Simulation summary

CaHfGeO5 [C2/c] by r²SCAN0 -> calculated VBM–CBM gap 6.82 eV
CuRh2Al [Fm-3m] by r²SCAN -> formation energy from the elements -0.57 eV per atom